First-principles data

| Crystal | Case | Functional | Remark | Electron affinity [eV] |
|---|---|---|---|---|
| WSSe | sheet, -2.4% biaxial strain in its plane | HSE06@PBE | doubtful | 3.71 |
| Cr$_2$F$_3$Cl$_3$ | two-dimensional (2D) nanosheet, in-plane uniaxial ε = +2.4%, ⊥ shortest lattice translation | r²SCAN | doubtful | 5.35 |
| ZrS2 | sheet, +1.5% uniaxial strain along a shortest lattice vector | WC | - | 5.29 |
| MoTe$_2$ | two-dimensional (2D) nanosheet, in-plane uniaxial ε = +1.5%, ⊥ shortest lattice translation | r²SCAN | - | 4.00 |
| ordered W$_{0.5}$Mo$_{0.5}$O$_3$ | two-dimensional (2D) nanosheet, uniaxially strained by -1.2% along a shortest lattice vector | GGA-PBE | doubtful | 6.81 |
| Mg$_2$SiSe$_6$S | two-dimensional (2D) nanosheet, ε$_{biax}$ = -0.75% in plane | HSE | doubtful: the cells may differ in a second way, such as a distortion that only some of them made, so their differences needn't come from the stated change | 4.72 |
| Sn$_2$SO | two-dimensional (2D) nanosheet, ε$_{biax}$ = +1% in plane | SCAN | doubtful | 3.53 |
| GaTe | sheet, +1% uniaxial strain in its plane, at right angles to a shortest lattice vector | GGA-PBEsol | - | 3.86 |
| Bi2Te2Se | sheet, +1.5% biaxial strain in its plane | DFT-LDA | - | 4.99 |
| Pt$_2$SSe$_2$Te | two-dimensional (2D) nanosheet | PBE+D3(BJ) | doubtful | 4.85 |
| TiCrCl$_6$ | two-dimensional (2D) nanosheet | GGA-PBE | - | 4.87 |
| ordered InTe0.25Se0.25S0.5 | 2D sheet, -1% in-plane uniaxial strain perpendicular to the shortest lattice vector | r²SCAN | doubtful | 4.31 |